Simulation summary

[DFT-r2SCAN] Fe2Ni3 (space group C2/m): a-axis length = 7.857 Å, lattice parameter b = 3.513 Å, lattice constant c = 5.562 Å, crystal density = 8.625 g/cc, mean NN distance = 2.457 Å, conventional-cell β = 133.8 °
[r²SCAN0] TaK3SeTe3 (space group R3m, #160): calculated largest energy gap near the Fermi level = 2.934 eV, calculated ε(lowest unoccupied) − ε(highest occupied) = 2.934 eV
[r²SCAN+SOC] TaRh5Ga4 (space group P4/mmm), (110) surface, 8.3 Å film: density of states within about 0.2 eV of the Fermi energy = 0.488 states/eV per atom
[DFT (LDA)] (100)-oriented GaNiV4 surface (space group Cmmm, #65), 9.8 Å thick film: work function = 4.78 eV